Calculated properties

| Formula | Symmetry | Method | Computed VBM–CBM gap [eV] |
|---|---|---|---|
| monoclinic Cl8Cs2Hg2Pd | C2/m | M06-SX | 4.17 |
| hexagonal FeGe2Mg6 | P-62m | HSE03 | 0.00 |